1. atomic F overlayer on the mixed Al–Ir-terminated (110) facet of IrAl, F areal density 5.9 atoms nm⁻²: r2SCAN+rVV10 on rescaled rev-vdW-DF2 geometries (remark: the same calculation in rev-vdW-DF2 missed its lab check on pure metals) integral adsorption energy per F atom relative to gaseous HF − ½ H2, negative if exothermic -0.89 eV